Calculations on W2Mo9 (001) (space group No. 12) (10.9 Å thick film) with DFT-LDA yield a density of states within about 0.2 eV of the Fermi level of 0.721 states/eV per atom.
With SOGGA, we obtain for In substituting for Sn in Mg2ScSn (space group P4/mmm) (1 in 8) a density of states within about 0.4 eV of the Fermi level of 0.396 states/eV per atom.
Calculations on a neutral missing In atom (6-fold site) in In3Au3PdSn2 (space group No. 156) (relative to the pure elements, supercell of 36 atoms) with MACE-MPA-0 (machine-learned potential) yield a defect formation energy of 0.92 eV.
Calculations on RuAsS (space group No. 4) with LC-ωPBE yield a calculated band gap of 6.55 eV. In experiments on RuAsS (arsenopyrite type, P21/c), the optical gap is 1.2 eV (298 K, approximate, diffuse reflectance).
Calculations on L12 TiAl3 (space group Pm-3m) with PBEsol+DMFT yield a largest lasting moment of a d shell in the paramagnet of 0.167 μB and a largest instantaneous moment of a d shell of 1.656 μB.
Calculations on SrLaCu2As2 (11-20) (space group No. 164) (6.2 Å thick film) with HSE06 hybrid DFT yield a work function of 3.01 eV.
Calculations on Ca3SnGe5P6 (space group No. 8) with HSE06 hybrid DFT (remark: doubtful: it includes the strain energy of another functional's geometry) yield an energy of mixing from CaGe2P2 and CaSn2P2 in the R-3m structure of 5.701 meV/atom.
Calculations on Se substituting for O (site 1 of 2) in ramsdellite titania (1/16 substitution) with GFN1-xTB (tight binding) yield a calculated gap between filled and empty levels of 0.571 eV.
Calculations on RuWO5 (110) (space group No. 51) (4.0 Å thick film) with r2SCAN meta-GGA yield a work function of 5.41 eV.
Calculations on a neutral C self-interstitial in Cs2LiCoC6N6 (space group No. 225) (32-atom supercell) with HSE06 hybrid DFT (remark: doubtful: two programs disagree under PBEsol) yield a largest spin moment on one atom of 1.466 μB.
Calculations on the (101) surface of Hf5TiRh4 (space group P4/mmm) (9.6 Å film) with r2SCAN meta-GGA yield a work function of 4.10 eV.
With AM05, we obtain for HfZr2TiN4 (010) (space group No. 12) (7.9 Å thick film) a work function of 2.63 eV.